DFT results

DFT-r2SCAN run on N-terminated diamond(001)/dinickel silicide interface finished: energy per unit interface area = 3.69 J m⁻²
DFT-r2SCAN run on CoW on amorphous HfO2 (remark: a learned potential made the glass; this method failed a lab check: effective work function on HfO₂) finished: gate electrode EWF = 4.232 eV
r2SCAN+rVV10 with HSE06 band edges run on titanium dioxide (101) (I4₁/amd)/magnesium chloride (0001) junction finished: band offset VBM(TiO₂) − VBM(MgCl₂) = 0.57 eV, band offset CBM(TiO₂) − CBM(MgCl₂) = -2.84 eV
DFT-r2SCAN run on Pd2Si on GaN(000-1) finished: energy per unit interface area = 1.80 J m⁻²
r2SCAN+rVV10 run on B-terminated vanadium diboride (0001)–Pt₃Sn(111) interface finished: ideal work of separation = 2.72 J m⁻², work of adhesion Wad (at most 2γ_metal) = 2.72 J m⁻², interface distance d_int = 2.05 Å
r2SCAN+rVV10 run on SiC₂N₄(100) grown on silica(001) (I-42d) finished: shortest nearest-neighbour distance across the interface = 1.62 Å, interface dipole potential = -1.99 eV
r2SCAN+rVV10 run on tantalum tetratelluride (100) grown on barium zirconate (100) finished: shortest nearest-neighbour distance across the interface = 3.20 Å, interface dipole potential = 0.07 eV
r2SCAN+rVV10 run on HoTl(100) grown on palladium(II) selenide (001) (remark: this method failed a lab check: work of separation) finished: ideal work of separation = 4.41 J m⁻²
DFT-r2SCAN run on IrSn on amorphous HfO2 (remark: a learned potential made the glass; this method failed a lab check: effective work function on HfO₂) finished: gate electrode EWF = 4.398 eV
DFT-HSE06 run on copper indium diselenide (110)/indium phosphide (110) junction (remark: this method missed its lab check) finished: band offset CBM(CuInSe₂) − CBM(InP) = -0.39 eV
r2SCAN+rVV10 with HSE06 band edges run on 2D heterostructure Mo₀.₂₅W₀.₇₅S₂/HfSSe (remark: this method failed a lab check: barrier for holes) finished: band offset VBM(HfSSe) − VBM(Mo₀.₂₅W₀.₇₅S₂) = -0.222 eV
r2SCAN with HSE06 band edges run on InGaP₂(110)/copper interface (remark: this method failed a lab check: a barrier's change between two contacts on one III–V crystal; this method failed a lab check: a barrier's change between two nitrides or other such compounds on Si or Ge) finished: electron Schottky barrier = 0.84 eV, hole Schottky barrier = 0.90 eV
DFT-r2SCAN run on Ba on amorphous SiO2 (remark: a learned potential made the glass) finished: gate electrode EWF = 2.813 eV, vacuum WF of the gate electrode with the dielectric removed = 2.282 eV
r2SCAN+rVV10 with HSE06 band edges run on vanadium ditelluride–1L lead iodide interface (remark: this method failed a lab check: a barrier's change between two contacts, against spectra) finished: hole Schottky barrier = 1.98 eV
DFT-r2SCAN run on crystalline MoNbN2 on amorphous ZrO2 with 2 O/nm² between them (remark: a learned potential made the glass) finished: vacuum WF of the gate electrode with the dielectric removed = 5.157 eV, unrelaxed interfacial separation energy per unit area = 3.963 J m⁻²
r2SCAN+rVV10 run on P6422 TaSi2(0001) on P63/mmc Nb4AlC3(0001) finished: ideal work of separation = 4.83 J m⁻², shortest nearest-neighbour distance across the interface = 2.54 Å, V_CPD = -0.26 eV